Calculations on AuPt2Hf in No. 139 (+1% biaxial strain in the (001) plane) with DFT (r2SCAN) yield a perpendicular strain ε_⊥ along the (001) normal of -1.064 %.
With MACE-MPA-0+D3(BJ) (machine-learned potential), we obtain for Sr2P2O2S3 in No. 12 a lowest optical phonon frequency at Γ (imaginary shown as negative) of -240.2 cm-1.